First-principles data

deprotonation of [Cu(OH)2(H2O)3] in water to give [Cu(OH)3(H2O)]⁻, H2O and H⁺ by PBE0-D3(BJ)/SMD//B3LYP-D4 with no outer waters and a literature proton hydration energy (remark: the same calculation in ωB97M-V/SMD missed its lab check; the method's mean absolute error on like measurements is 4.1 log units) -> pK_a at 25 °C 11.7
dissociation of [MoO2(C6H6O7)(OH)]⁻ into [MoO2(C6H5O7)(OH)]²⁻ and H⁺ in water, ligand, in any protonation state: citrate by LC-ωPBE-D3(BJ)/SMD//B3LYP-D4 with no outer waters and a literature proton hydration energy (remark: the same calculation in ωB97M-V/SMD missed its lab check; the method's mean absolute error on like measurements is 4.1 log units) -> pK_a at 25 °C 3.7